DFT results

Within r²SCAN+rVV10 on r²SCAN geometries, one impact of a neutral 25 eV Kr atom on F-Si(100)(2×1) with one Si-F bond on each dimer atom (incident along the normal, aimed at a point 0.1 Å from the highest Si atom, on a line that passes 0.59 Å from F 1.5 Å above the top and 0.10 Å from Si at the top, slab at 0 K, at the moment of the greatest force on the projectile) (remark: not checked against measurements; one trajectory, not a mean) is found to have a relative potential energy (reference: substrate at rest, projectile far from the surface) of 5.54 eV.